Computed values

Task: estimate the harmonic transition-state theory on r2SCAN+rVV10//rev-vdW-DF2 result for the reaction CH3NC(CH3)NC* + O* → CH2NC(CH3)NC* + OH* on Rh(111) (remark: the same calculation in rev-vdW-DF2 missed its lab check on barriers; the slab's lower magnetic state isn't used).
Answer: 200 °C forward rate constant per site at unit coverages, log10(k/s⁻¹) -0.1, 300 °C forward rate constant per site at unit coverages, log10(k/s⁻¹) 2.1, 400 °C forward rate constant per site at unit coverages, log10(k/s⁻¹) 3.6 and common logarithm of the rate constant of the back reaction in s⁻¹ per site, at 300 °C and unit coverages 2.1

Q: What does harmonic transition-state theory on r2SCAN+rVV10//rev-vdW-DF2 give for the reaction Ru(Me-amd)2(CO)* → Ru(Me-amd)(CO)* + Me-amd* on Ru(10-11) (Me-amd: N,N'-dimethylacetamidinate) (remark: the same calculation in rev-vdW-DF2 missed its lab check on barriers)?
A: The log10 of the forward rate constant in s⁻¹ at 200 °C is 7.2, the log10 of the forward rate constant in s⁻¹ at 300 °C is 8.4 and the log10 of the forward rate constant in s⁻¹ at 400 °C is 9.3.

Task: estimate the harmonic transition-state theory on r2SCAN+rVV10//rev-vdW-DF2 result for the decomposition of the AlCl adsorbate to Al and Cl adatoms on molybdenum (110) (remark: the same calculation in rev-vdW-DF2 missed its lab check on barriers).
Answer: log10 of the forward rate constant in s⁻¹ at 200 °C 8.6, log10 of the forward rate constant in s⁻¹ at 300 °C 9.2, log10 of the forward rate constant in s⁻¹ at 400 °C 9.6, common logarithm of the rate constant of the back reaction in s⁻¹ per site, at 300 °C and unit coverages 7.0 and log10 of the reactive sticking coefficient at 300 °C 0.0

Task: estimate the harmonic transition-state theory on optB88-vdW//rev-vdW-DF2 result for CNH2(a) → CNH(a) + H(a) on the Ir(111) facet (remark: the same calculation in rev-vdW-DF2 missed its lab check on barriers).
Answer: log10 of the forward rate constant in s⁻¹ at 200 °C -1.4, log10 of the forward rate constant in s⁻¹ at 300 °C 1.0, log10 of the forward rate constant in s⁻¹ at 400 °C 2.6 and common logarithm of the rate constant of the back reaction in s⁻¹ per site, at 300 °C and unit coverages 2.1

Q: What does harmonic transition-state theory on RPBE//rev-vdW-DF2 give for CH3CHOH(a) → CH3CHO(a) + H(a) on the Cu(111) facet?
A: The log10 of the forward rate constant in s⁻¹ at 200 °C is 12.6, the log10 of the forward rate constant in s⁻¹ at 300 °C is 13.0, the log10 of the forward rate constant in s⁻¹ at 400 °C is 13.1 and the common logarithm of the rate constant of the back reaction in s⁻¹ per site, at 300 °C and unit coverages is 5.6.